First-principles data

| formula | system | method | remark | log10 of the equilibrium site occupancy (fraction of sites) by the intact molecule at 250 °C, neglecting reactions |
|---|---|---|---|---|
| amorphous Si3N4 with 4.3 NH2 and 4.3 NH per nm² | dicarbonyl(methylcyclopentadienyl)(nitrosyl)molybdenum adsorbed on a full inhibitor layer of acetylacetone (enol) (bound by Hacac + NH2* → C5H7O2* + NH3; 3.4 per nm²), 1.16 nm² cell, gas at 10 Pa | transition-state theory on rev-vdW-DF2//r²SCAN+rVV10 | not checked against measurements; one patch of a glass that a learned potential made; the slab has a lower form; with estimated vibrations | -9.5 |
| bare W(110) | bis(ethylcyclopentadienyl)ruthenium adsorbed on a full inhibitor layer of bis(dimethylamino)dimethylsilane (bound by SiMe2(NMe2)2 → SiC4H12N* + C2H6N*; 1.3 per nm²), 1.48 nm² cell, gas at 10 Pa | transition-state theory on rev-vdW-DF2//r²SCAN+rVV10 | not checked against measurements; with estimated vibrations | -9.1 |
| amorphous SiO2 with 4.1 OH per nm² | butylphosphonic acid adsorbed, 1.45 nm² cell, gas at 10 Pa | transition-state theory on r²SCAN+rVV10 | not checked against measurements; one patch of a glass that a learned potential made; the slab has a lower form | -1.5 |
| clean Cu(111) | tetrakis(dimethylamido)zirconium adsorbed on a full inhibitor layer of acetylacetone (enol) (bound by Hacac → C5H7O2* + ½ H2; 2.7 per nm²), less one molecule per cell,, surface cell area 1.48 nm², p = 10 Pa | transition-state theory on r²SCAN+rVV10 | not checked against measurements; the inhibitors move aside, over an unknown barrier; with estimated vibrations | -7.5 |